Computed values

Ba5B29O4 in C2, #5 by r2SCAN meta-GGA => calculated band gap 0.10 eV